DFT results

Within r2SCAN, a (1 1 0)-oriented surface of CsCl-type LaZn (t_film = 10.6 Å) (remark: doubtful: it includes the strain energy of another functional's geometry) is found to have a surface energy σ of 0.8 J/m².
Within PET-OMat-S (machine-learned potential), the (110) surface of HfTiN2 [P4/mmm] (4.4 Å film) is found to have a surface energy σ of 1.2 J/m².